Calculated properties

When S3SeSnV (P3m1) (keeping the SnTaS3Se lattice) is calculated with r²SCAN+SOC, the near-Fermi-level density of states (DOS, window half-width ≈ 0.2 eV) is 0.462 states/eV per atom, the maximum local spin moment is 1.362 μ_B and the largest orbital moment magnitude on any atom is 0.021 μ_B.